First-principles data

r²SCAN+rVV10 gives monoclinic CaLa5P6 (No. 12) an electronic DOS at the Fermi energy of 0.62 per eV per atom.
r²SCAN+rVV10 predicts that C18H15Cl2N3O2 (P-1) has a nitrogen 2p occupation number per atom of 3.1, an occupied N 2p band centre relative to the VBM of -5.44 eV, a chlorine 3p occupation number per atom of 5.1 and an occupied Cl 3p band centre relative to the VBM of -3.49 eV.
r2SCAN gives IrSi2 (Cmce) an absorption cross section per particle volume (C_abs/V) for a small sphere immersed in water, 400 to 700 nm of 17 μm²/μm³ and an absorption cross section per particle volume (C_abs/V) for a small sphere immersed in water, 700 to 1350 nm of 8.0 μm²/μm³.
r2SCAN predicts that Cu13Al3 (Amm2) has a Cu–Al nearest-neighbor distance of 2.52 angstrom and a nearest-neighbour Cu–Cu distance of 2.52 angstrom.